Within LAK on r²SCAN geometries, an O atom (bonded to 2 In, 1 Ga and 1 Zn; 3.04 Å from the defect) at an O vacancy with one H 4.0 Å away (charge -1; as H on metal; the missing O was bonded to 2 In and 1 Ga; the metals nearest to the vacant site are Zn at 1.7 Å, In at 2.0 Å, In at 2.5 Å, Zn at 3.0 Å and Ga at 3.5 Å) in a-InGaZnO4 model prepared by cooling at 270 K/ps (remark: such values missed their lab check; a learned potential made the glass; it may ionize in a larger cell; metals trap two of the electrons, and in HSE06 such forms are almost never as stable as charge +1) is found to have an oxygen-17 quadrupolar coupling C_Q of 1.67 MHz.
N migration along the hcp Ru (10-13)[1-210] symmetric tilt GB was studied in GGA-PBEsol (remark: the same calculation in r2SCAN missed its lab check), where its E_a along [1-210], with any defect formation energy included equals 1.42 eV, its E_a along [30-3-2], with any defect formation energy included equals 2.28 eV, its activation energy in the easiest direction minus the bulk value equals 0.36 eV and its activation energy in the easiest direction minus the bulk value, plus the segregation energy equals -0.98 eV.
Within HSE06-D3(BJ)//r²SCAN+rVV10, the reaction Hf* + 4 F* + pyridine(g) → Hf vacancy + HfF4(py)(g) (py = pyridine) at a top Hf atom (originally bonded to 6 F; already out on the surface, 6.3 Å from its lattice site) on fluorinated monoclinic HfO2(-111), with 18.3 F per nm² (in a rebuilt form of the surface, 1.31 nm² cell) (remark: not checked against measurements; the surface has many rebuilt forms, and lower ones may exist; the surface is metastable, as it has a lower form) is found to have an overall energy of reaction per atom etched of 1.34 eV.
Cu diffusion along the coincidence interface of Rh(111) with Ti-terminated TiN(111) (matched at 16:13 surface cells, rotated by 13.9°, TiN strained by -0.4% and -0.4%) was studied in GGA-PBEsol (remark: the same calculation in r2SCAN missed its lab check; an idealized interface; metastable, as the host can rebuild around the defect), where its migration energy of the substitutional copper–rhodium vacancy complex along [-101] equals 2.10 eV and its migration energy of the substitutional copper–rhodium vacancy complex along [1-21] equals 2.10 eV.
Within r²SCAN, an O atom (bonded to 3 In and 1 Zn; 3.15 Å from the defect) at an O vacancy (charge +2; the missing O was bonded to 4 In and 1 Zn; nearest metals In at 2.3 Å, In at 2.3 Å, Zn at 2.4 Å, In at 2.4 Å and In at 2.5 Å) in a-InZnO (In:Zn = 2:1) (remark: such values missed their lab check; a learned potential made the glass) is found to have an oxygen-17 quadrupolar coupling C_Q of -3.07 MHz and a η (EFG) of 0.29.
Within r²SCAN, substitutional Pt on the Ge site at the 90° Shockley partial dislocation in germanium (Ge) [Fd-3m] (Burgers vector 1/6⟨112⟩, line along ⟨110⟩, glide plane (111), core structure: glide set, with the double-period reconstruction, one defect per 16.1 Å of line) is found to have a d_NN(Pt) at the dislocation core, q = -2 of 2.36 Å, a Löwdin charge on Pt at the dislocation core in charge state -2 of 0.38 e, a distance from the dislocation core center to the most stable site, q = -2 of 1.0 Å and a ΔV/V (Voronoi) of its most favorable site in the clean core (q = -2) of 2.6 %.
Within r²SCAN+rVV10//rev-vdW-DF2, the reaction Ir(C2H4)2(Cp)* → Ir(C2H4)2* + (Cp)* on Ir(111) precovered with 1.2 (Cp) per nm² (slab cell with a surface area of 1.61 nm²) (remark: the same calculation in rev-vdW-DF2 missed its lab check on clean surfaces' barriers; the clean surface's value is doubtful; DFT didn't follow the whole path; it binds differently on the clean surface) is found to have a transition-state destabilization relative to the clean surface, both energies referenced to the gas (positive = less stable) of 0.60 eV.
gaseous Mo(MeCp)(CO) (name: carbonyl(methylcyclopentadienyl)molybdenum) was studied in CCSD(T)//ωB97X-D3(BJ) (remark: not checked against measurements; a ground state's spin is unsure), where its vertical electron affinity equals 0.71 eV and its anion vertical electron detachment energy (VEDE) equals 0.88 eV.
A Ga atom (bonded to 5 O; 3.86 Å from the defect) at an O vacancy (charge +2; the missing O was bonded to 1 In and 2 Zn; nearest metals Zn at 2.0 Å, In at 2.0 Å, Zn at 2.1 Å, Ga at 3.5 Å and In at 3.7 Å) in amorphous In-Ga-Zn oxide (In:Ga:Zn = 1:2:1) was studied in LAK on r²SCAN geometries (remark: such values missed their lab check; a learned potential made the glass; includes a lasting rearrangement of the glass), where its nuclear quadrupole coupling constant C_Q of ⁷¹Ga equals 20.1 MHz.
O at a subsurface interstitial site of the Ni/Si-terminated NiSi(010) surface (b shortest, c longest (b < a < c), O layer of 10.4 nm⁻², 6 per cell, least tightly bound atom in the most stable site between 2.15 and 4.3 Å below the surface, with the others still on the surface) was studied in RPBE on rescaled rev-vdW-DF2 geometries (remark: the same calculation in rev-vdW-DF2 missed its lab check on pure metals), where its ΔE relative to on-surface O equals 3.15 eV.
Within LDA, perovskite BaTiO3 with 1 In and 1 Nb both substituting for Ti per 8 formula units (Cm symmetry, lowest in energy of the configurations tested, zero-stress cell, axes a_pc ≤ b_pc ≤ c_pc, single domain at constant strain and 0 K) (remark: the same calculation in r2SCAN+rVV10 missed its lab check; seems to include a switch that may be irreversible; the cell is polar, so this may be a frozen ferroelectric's response) is found to have an effective k value along b over ±1 MV/cm of 192, an induced polarization ΔP_b at 1 MV/cm (E ∥ b, polarity with the weaker response) of 5.72 μC cm⁻², an energy storage density at 1 MV/cm along b, in the stiffer direction of 2.58 J/cm³, a field-induced polarization at 1 MV/cm along b in the softer sense of 28.18 μC cm⁻² and a stored energy density U under an electric field of 1 MV/cm in the more polarizable sense along b of 3.06 J/cm³.
Within HSE, Sb on Si's site next to Te on Si's site in diamond cubic Si [Fd-3m] (net spin 1 μB at charge +2 and 0 μB at charge +1) (remark: it has rearranged away from the named sites; the pair isn't bound at some charges; such energies were too low in their lab check) is found to have a vertical optical emission energy, conduction band to defect, charge +2 before capture of 0.59 eV and a Franck-Condon photoionization energy for hole release from charge +2 of 0.55 eV.
the gas-phase dissociative electron attachment e⁻ + Te(NEt2)(OH) → Te(NEt2) + OH⁻ was studied in r²SCAN-D4//ωB97X-D3(BJ) (remark: not checked against measurements), where its thermochemical threshold at 0 K equals 0.97 eV.
Mo(N(CH3)2)4* → Mo(N(CH3)2)3* + N(CH3)2* on C-precovered Mo(321) (7.2 C nm⁻²) (slab cell with a surface area of 1.67 nm²) was studied in harmonic transition-state theory on optB88-vdW//rev-vdW-DF2 (remark: the same calculation in rev-vdW-DF2 missed its lab check on clean surfaces' barriers; the surface itself rearranges; an adsorbed state may be short-lived), where its log₁₀ of the forward rate constant k_f (s⁻¹) at 200 °C equals 12.0, its log₁₀ of the forward rate constant k_f (s⁻¹) at 300 °C equals 12.2 and its log₁₀ of the forward rate constant k_f (s⁻¹) at 400 °C equals 12.4.
Within HSE06 ΔSCF on r²SCAN+rVV10 geometries, a surface Hf atom (bonded to 4 F and O, and to O and C of the adsorbate; 0.2 Å below the adsorbate-free surface's top heavy atom) beside intact adsorbed AlMe2(OiPr) on fluorinated monoclinic HfO2(-111) surface (18.3 F/nm²) (θ = 0.76 nm⁻²) (remark: its lab check passed, but had no case like this; the surface is metastable, as it has a lower form; a bond of the surface opens; less sure, as electrons probably drifted into a level that the hole pulls down; less sure for a transition metal in a compound) is found to have a Hf 4f7/2 chemical shift referenced to the substrate's own Hf 4f7/2 line of 1.25 eV.
An ordered monolayer of the alcohol C18H38O (R-OH → RO* + ½ H2, R = octadecyl) on clean Cu(100) (coverage 5.26 molecules nm⁻², 2 per surface cell) was studied in BEEF-vdW on rev-vdW-DF2 geometries (remark: not checked against measurements), where its grafting energy per molecule from the vapour onto the ungrafted surface (favourable when negative) equals -1.15 eV and its bare-surface work function Φ_0 equals 4.74 eV.
Within ωB97X-D3(BJ), gaseous Hf(Si(OH)3)(CH3O)2Cp is found to have a dipole moment of 2.63 D.
the gas-phase ion-pair formation e⁻ + BCl2(hmds) → BCl(hmds)⁺ + Cl⁻ + e⁻ (hmds: bis(trimethylsilyl)amido) was studied in r²SCAN-D4//ωB97X-D3(BJ) (remark: not checked against measurements), where its thermochemical threshold at 0 K equals 6.68 eV.
Within DD-PBE0 on HSE06 geometries, a Pd-on-Ga substitution in zincblende gallium(III) arsenide (charge 0, spin 3/2, about Td symmetry, nucleus: Ga with 4 As at 2.45 Å, 6.94 Å from the atom with the most spin, mean of 12 alike) (remark: the ground state is unsure) is found to have an atomic spin population (Voronoi partitioning) of 0.000 electrons.
A Hf-on-Al substitution adjacent to a missing O atom in α-aluminum oxide [R-3c] (charge -1, spin 1, about C1 symmetry, nucleus: Al with 5 O at 1.83 to 2.07 Å, 2.65 Å from the atom with the most spin, mean of 2 alike) was studied in PBEsol on HSE06 geometries (remark: the ground state is unsure; the isotropic part lacks core polarization), where its isotropic ²⁷Al HFCC equals 158 MHz and its axial part b of the aluminum-27 hyperfine interaction (A∥ = A_iso + 2b) equals 7.91 MHz.
Within r²SCAN, an In atom (bonded to 5 O at 2.01 to 2.35 Å) in amorphous 3:2:1 indium-gallium-zinc oxide (pristine, quenched model 8) (remark: such values missed their lab check, which had only other elements; a learned potential made the glass) is found to have a C_Q(¹¹⁵In) of -301 MHz and a η (EFG) of 0.73.
Within HSE06 ΔSCF on r²SCAN geometries, a Hf-on-In substitution adjacent to a N-on-O substitution in bixbyite indium(III) oxide (charge 0, on the In site with 6 O at 2.13 to 2.23 Å, atom: Hf with 1 N at 2.07 Å and 5 O at 2.07 to 2.21 Å, part of the defect) (remark: such values missed their lab check, which had only other elements; the frozen core may make Hf's shifts 10 to 20% too large) is found to have a Hf 4f core-level binding energy shift relative to substitutional Hf on the In site in charge state +1 of -0.86 eV.
Within TASK, a near-interfacial silicon vacancy in a SiO2/Si0.5Ge0.5 heterostructure ((001) orientation, Si0.5Ge0.5 strained in plane to match silicon) (2.2 Å from interface 1 on the Si0.5Ge0.5 side, at a site with 2 Ge and 2 Si nearest neighbours) (remark: one site in one model; the same calculation in HSE06 missed its lab check) is found to have a thermodynamic charge transition level ε(-1/-2) referenced to the Si0.5Ge0.5 valence band maximum of 0.54 eV.
an O vacancy near the interface of amorphous ZrO2 on amorphous Al2O3 (0.6 Å into the amorphous ZrO2 from interface 1, total charge 0, reaction: the O vacancy + H2 → 2 H on its cations) was studied in r²SCAN+rVV10 (remark: one path at one site in one model; the H2 is bound to the site; an end point may not be fully relaxed; more than one step, with one saddle converged; not checked against measurements), where its energy of the transition state with respect to the neutral site plus free H2 equals 0.38 eV.
A Si-on-Se substitution in ordered GeSe0.25S0.75 [P-1] (ordered alloy) was studied in HSE (remark: a further charge may be stable; a charge may not be stable), where its maximum stable charge state, q_max equals 4 e.
a regular Si-O bond near the interface of amorphous Al2O3 on amorphous SiO2 (0.4 Å into the amorphous Al2O3 from interface 1, total charge 0, reaction: Si-O + H2O → Si-OH + H-O) was studied in r²SCAN + transition-state theory with a kT/h prefactor (remark: one path at one site in one model; not checked against measurements), where its common logarithm of the forward rate coefficient in s⁻¹, with zero-point correction, at 125 °C equals -20.3, its common logarithm of the forward rate coefficient in s⁻¹, with zero-point correction, at 400 °C equals -6.5, its log10 k_r (s⁻¹, ZPE-corrected, T = 125 °C) equals -11.1 and its log10 k_r (s⁻¹, ZPE-corrected, T = 400 °C) equals -1.1.
yttrium-doped HfO2 in the polar Pca2_1 phase, Y on 6.25% of cation sites with compensating V_O on 1.56% of O sites (lattice-matched to the polar phase's (111) plane under 0% biaxial strain, own minimum-energy orientation, cation disorder from a single Hf30Y2O63 SQS) was studied in LDA (remark: not checked against measurements), where its smallest of the three pseudocubic lattice parameters equals 4.994 Å, its intermediate pseudocubic lattice parameter equals 5.033 Å and its longest pseudocubic lattice parameter equals 5.189 Å.
An N atom (in NH2; bonded to 2 H, and to 3 Ta of the surface) of the adsorbed product of the step NH3 → NH2* + H* (NH3 dissociates at a bond to H) on bare Ta(110) (coverage 0.81 per nm²) was studied in PBEsol ΔSCF on r²SCAN+rVV10 geometries (remark: the product may have lower forms), where its binding energy of the N 1s photoemission line (zero at the Fermi level, calibrated using one measured line) equals 398.65 eV.
Within GGA-PBEsol, the m-ZrO2(-111)-supported Rh_3 cluster (bare support) (unreacted adsorbed state) (remark: the same calculation in r2SCAN+rVV10 missed its lab check) is found to have an energy of the heaped or upright form relative to the flat-lying form of 0.07 eV.
Within rev-vdW-DF2, the reaction Rh(EtCp)(cod)* → Rh(cod)* + (EtCp)* on Rh(111) precovered with 5.7 CO per nm² (1.57 nm² cell, cod: 1,5-cyclooctadiene) (remark: this method missed its lab check on clean surfaces' barriers; the saddle is mainly another motion than the bond's breaking) is found to have an activation barrier relative to the adsorbed reactant of 0.30 eV.
Within r²SCAN+rVV10, a gain peak (mostly the antisymmetric deformation of CH3 bonded to C) in the infrared difference spectrum (after less before, reacting groups only, field normal to the surface, 20 cm-1 line width) of the step O-H* + Hf(OiPr)4 → O-Hf(OiPr)3* + iPrOH on alpha-cristobalite SiO2 (101) surface carrying 4.9 × 10¹⁴ single silanols/cm² (1.6 nm² per periodic cell) (remark: such values missed their lab check in r2SCAN+rVV10; the product may have lower forms) is found to have a harmonic vibrational frequency of 1488 1/cm.
An O atom (neighbours Ga at 1.87 Å (which has 4 O), In at 2.20 Å (6 O), Zn at 2.22 Å (5 O), In at 2.24 Å (6 O)) in amorphous 2:3:1 indium-gallium-zinc oxide (pristine, quenched model 7) was studied in r²SCAN (remark: not checked against measurements; a learned potential made the glass), where its initial-state O 1s core-level binding energy shift relative to the O average in the defect-free film equals -0.01 eV.